Calculated properties

According to WC, RuCrP in Pnma has a maximum spin magnetic moment on a single atom of 2.715 μ_B.
According to DFT-HSE06, NbVO4 in P21/m (+4.5% shear strain between [001] and [100]) has a maximum spin magnetic moment on a single atom of 1.726 μ_B.